DFT results

Calculations on Mn$_5$CH$_3$ (Cmcm, #63) with DFT-PBEsol yield a net magnetization of 0.00 μB/atom.